DFT results

According to HSE06 hybrid DFT, Co substituting for Ni (site 2 of 2) in TiNi4Al5 (space group P4/mmm) (1 in 16) (remark: doubtful: it includes the strain energy of another functional's geometry) has a ΔE_sub of 0.87 eV. At the HSE06+D3(BJ) level, Cl substituting for Se (site 1 of 7) in ZrSn3SSe7 (space group P1) (1 in 14) (remark: doubtful: it includes the strain energy of another functional's geometry) shows a ΔE_sub of -1.30 eV. At the HSE06 hybrid DFT level, Gd substituting for Ta in wolframite-type GaTaO4 (space group P2/c) (1 in 4) (remark: doubtful: the cell isn't fully relaxed) shows a ΔE_sub of 4.98 eV. According to GAM, Al_{Zn} (site 2 of 2) in ordered Cd0.25Hg0.375Zn0.375Te (space group P-4) (site fraction 1/6) (remark: doubtful) has a ΔE_sub of 1.12 eV. According to r2SCAN meta-GGA, Co_{Si} (site 4 of 10) in ordered Sn0.125Ge0.25Si0.625 (space group P3m1) (site fraction 1/30) has a ΔE_sub of 1.78 eV. At the DFT (PBEsol) level, S_{As} (site 1 of 5) in In2Al5P2As5 (space group R3m) (site fraction 1/20) shows a ΔE_sub of 0.01 eV. At the rVV10 level, Mg substituting for Ti in TiS2 (space group P-3m1) (1 in 9) shows a ΔE_sub of 2.47 eV. At the HSE06 hybrid DFT level, Na_{Li} in CsLiHgTe2 (space group I-4m2) (site fraction 1/5) (remark: doubtful: it includes the strain energy of another functional's geometry) shows a ΔE_sub of 0.32 eV. According to DFT-LDA, Cd_{Zn} in Y3Zn (space group P4/mmm) (site fraction 1/8) (remark: doubtful: it includes the strain energy of another functional's geometry) has a ΔE_sub of 0.03 eV. At the PET-OMat-S (machine-learned potential) level, P substituting for S (next to 1 Hf) in Ba2HfOS3 (space group Immm) (1 in 15) shows a ΔE_sub of 2.88 eV. At the optB88-vdW level, Y_{Sr} (9-fold site) in Sr5Ag2Zn (space group Fmmm) (site fraction 1/20) (remark: doubtful: it includes the strain energy of another functional's geometry) shows a ΔE_sub of 0.56 eV. At the DFT (PBEsol) level, Ag_{Au} (6-fold site) in Au3Sb2 (space group P2_1/c) (site fraction 1/18) shows a ΔE_sub of 0.46 eV. At the r²SCAN+rVV10 level, Ag_{Cu} in Ca4Cu (space group Cc) (site fraction 1/6) shows a ΔE_sub of -0.60 eV. According to HSE06 hybrid DFT, Sn_{Ta} in tantalum disilicide (space group P3_212) (site fraction 1/9) has a ΔE_sub of 5.83 eV. According to DFT (PBEsol), Ta_{V} in ordered TiVGe0.5Si0.5 (space group P4mm) (site fraction 1/8) has a ΔE_sub of 0.44 eV. According to r2SCAN meta-GGA, Nb_{Rh} in L10 VRh (site fraction 1/16) has a ΔE_sub of 1.08 eV. At the r2SCAN meta-GGA level, Ca substituting for Ba (20-fold site) in BaPt3 (space group C2/m) (1 in 9) shows a ΔE_sub of 0.07 eV. According to r²SCAN-L, Pb substituting for Cd in CdO (space group Fm-3m) (1 in 16) (remark: doubtful: it includes the strain energy of another functional's geometry) has a ΔE_sub of 0.50 eV. At the r²SCAN+rVV10 level, Ge_{As} in Cd3AsI3 (space group Pm) (site fraction 1/4) (remark: doubtful: it includes the strain energy of another functional's geometry) shows a ΔE_sub of 1.81 eV. At the DFT (PBEsol) level, As_{Se} in Cu2HgGeS3Se (space group Cm) (site fraction 1/4) shows a ΔE_sub of 0.89 eV. According to BEEF-vdW, Fe_{Cr} in MoCr4Pt (space group F-43m) (site fraction 1/16) (remark: doubtful) has a ΔE_sub of -0.08 eV. At the optB88-vdW level, Ge_{Al} in antiperovskite La3AlN (site fraction 1/8) (remark: doubtful: it includes the strain energy of another functional's geometry) shows a ΔE_sub of -0.75 eV. According to HSE06 hybrid DFT, In substituting for Ga (site 1 of 2) in Ga3AlP4 (space group C2221) (1 in 12) (remark: doubtful: it includes the strain energy of another functional's geometry) has a ΔE_sub of 0.51 eV. At the MS0 level, Co_{Al} in aluminium diboride (space group P6/mmm) (site fraction 1/18) (remark: doubtful: it includes the strain energy of another functional's geometry) shows a ΔE_sub of 0.54 eV.